Calculated properties

We ran GW (G0W0@PBEsol) on LiPd2Sb (space group Fm-3m, #225) and found that its calculated band gap is 0.00 eV.